- Mg<sub>14</sub>AgSb [P-6m2], +2% uniaxial strain along [0001]: DFT-r2SCAN lattice constant a 6.251 Å, lattice constant c 10.43 Å, density 2.682 g/cm³, mean distance to the nearest neighbour 3.114 Å, shortest distance from Ag to its first shell of neighbours 3.109 Å, longest distance from Ag to its first shell of neighbours 3.125 Å
- Zr<sub>2</sub>NO [R-3m]: DFT-PBEsol lattice constant a 3.221 Å, lattice constant c 15.79 Å, density 7.463 g/cm³, mean distance to the nearest neighbour 2.251 Å
- Bi2CrMnO6 [C2/c]: PBE+U lattice constant a 9.495 Å, lattice constant b 5.750 Å, lattice constant c 9.765 Å, β of the conventional cell 107.8 °
- CrPtO<sub>2</sub> [C2/m]: DFT-PBEsol lattice constant a 4.833 Å, lattice constant b 2.904 Å, lattice constant c 6.304 Å, density 10.80 g/cm³, mean distance to the nearest neighbour 1.966 Å, β of the conventional cell 104.0 °